ordered Zr0.25Ti0.75B (Pmm2)
functional: PET-OMat-S (machine-learned potential)
softest optical mode frequency at q = 0 (negative if unstable): 154.0 cm⁻¹

Ga4N3As (P3m1)
functional: r²SCAN+D3(BJ)-ATM
volume: 13.7 Å^3/atom